Computed values

* O dangling bond (backed by three Hf) with added H near the interface of amorphous HfO2 on monolayer MoS2, 2.0 Å from interface 1 on the amorphous HfO2 side: r2SCAN+rVV10 (remark: one site in one model; shallow levels aren't counted; a lower structure may be missing) thermodynamically stable charge state over the entire 1L-MoS2 band gap 0.00 e